Simulation summary

rev-vdW-DF2 gives NbSnTe2SSe in Pm (remark: doubtful: it includes the strain energy of another functional's geometry) an energy relative to the composition-weighted average of NbSnS3Se and NbSnTe3Se in their Pm forms of 8.345 meV atom⁻¹.